Crystal	Space group	Case	Theory	Remark	Result	observed
lanthanum lutetium oxide	P2₁/m, #11	-	PBE	doubtful	hole mass (harmonic mean over directions) 5.234 m_e	-
copper thiogallate	P6₃/mmc, #194	-	PBE+U	-	hole mass (harmonic mean over directions) 0.622 m_e	CuGaS2 (phase not stated): hole mass 0.69 m_e (average)
Cd1 Pb1 Te2	R3m, #160	-	optB88-vdW	-	hole mass (harmonic mean over directions) 0.352 m_e	-
Br7 Cl1 Ta1 Y1	P1, #1	-	PBE+D3(BJ)	doubtful	hole mass (harmonic mean over directions) 1.614 m_e	-
Hf1 O6 Sr2 Ti1	Amm2, #38	-3% [010] uniaxial strain, lateral dimensions fixed	PBE	doubtful	hole mass (harmonic mean over directions) 1.488 m_e	-
ordered Sn₀.₂₅Ge₀.₇₅O₂	Immm, #71	[010] axis strained uniaxially by +1.2%	PBE+D3	-	hole mass (harmonic mean over directions) 1.364 m_e	-
Ge1 O8 Si1 Sn2	Pm, #6	-	PBEsol	-	hole mass (harmonic mean over directions) 1.510 m_e; shear modulus (Hill average) 111.8 GPa; Young's modulus (Hill average) 286.9 GPa	-
O8 Pb1 Si2 Sn1	Imm2, #44	external pressure of 5 GPa	r²SCAN	-	hole mass (harmonic mean over directions) 1.453 m_e	-
Ge1 O6 Si1 Sn2	R3, #146	-	WC	-	hole mass (harmonic mean over directions) 0.493 m_e	-
ordered W₀.₅Mo₀.₅Te₂	P3̄m1, #164	-	LDA	doubtful	hole mass (harmonic mean over directions) 0.566 m_e	-
Ca1 I2 O2 Zr1	P4mm, #99	-	LDA	doubtful	hole mass (harmonic mean over directions) 0.662 m_e	-
Ga3 In1 Se3 Te1	P3m1, #156	strained +2.4% in shear between [11̄00] and [112̄0]	PBE+D3(BJ)	doubtful: the gap is so narrow that the bands may be inverted	hole mass (harmonic mean over directions) 0.105 m_e	-
Al2 Ga1 N3	C222, #21	+3% biaxial strain in (100), no Poisson relaxation	PBEsol	-	hole mass (harmonic mean over directions) 0.550 m_e; energy relative to the unstrained cell 24.44 meV/atom; mean in-plane stress, positive in tension 11.58 GPa	-
Al6 As5 Sb1	P3m1, #156	biaxial ε_∥ = -0.5%, (0001) plane	PBE	-	hole mass (harmonic mean over directions) 0.272 m_e; energy relative to the unstrained cell 0.564 meV/atom; mean in-plane stress, positive in tension -0.713 GPa	-
K2NiF4-type Ca2SiO4	I4/mmm	+2% biaxial strain in the (110) plane	LDA	doubtful	hole mass (harmonic mean over directions) 1.078 m_e	-
In6Se5S	-	sheet, +2% uniaxial strain along a shortest lattice vector	r²SCAN+D3(BJ)	doubtful	hole mass (harmonic mean over directions) 4.257 m_e	-